Simulation summary

formula  symmetry  theory  second-order elastic constant C44 [GPa]  polycrystalline Poisson's ratio ν (Hill average)  longitudinal wave velocity of the polycrystalline aggregate [km s⁻¹]  transverse sound velocity vt of the polycrystalline aggregate [km s⁻¹]  ΘD (elastic) [K]
tetragonal CaAgAl6  P4/mmm  PET-OMat-S (machine-learned potential)  30.63  0.332  5.462  2.738  335.6
trigonal ScKTe2  P-3m1  PET-OMat-S (machine-learned potential)  17.33  0.241  3.580  2.092  214.6
tetragonal BaIr2Sb2  I4/mmm  PET-OMat-S (machine-learned potential)  22.90  0.330  2.998  1.509  170.7
tetragonal Sc3MgAg2  P4/mmm  PET-MAD-S 1.6 (machine-learned potential)  44.48  0.295  4.580  2.469  297.4
tetragonal SrZnAsF  P4/nmm  PET-OMAD-S (machine-learned potential)  32.62  0.268  4.225  2.380  297.3
NbPdAl  P63/mmc  SevenNet-0 (machine-learned potential)  33.56  0.394  5.493  2.299  306.4
tetragonal ZrAl2Ga  I4/mmm  PET-OMAD-S (machine-learned potential)  75.95  0.200  6.202  3.796  483.3
Mo2GeSi3  P4/nmm  PET-OMAD-S (machine-learned potential)  151.1  0.193  7.471  4.609  633.4
tetragonal YNi2SiP  I4mm  MACE-MPA-0 (machine-learned potential)  84.17  0.266  6.129  3.461  468.3
TaTe4  P4/mcc  PET-OMAD-S (machine-learned potential)  12.35  0.236  2.812  1.652  177.8
CaIrAs  P-6m2  SevenNet-l3i5 (machine-learned potential)  22.28  0.382  3.502  1.531  185.5
tetragonal HfIr5Al4  P4/mmm  SevenNet-0 (machine-learned potential)  46.28  0.438  4.267  1.418  197.5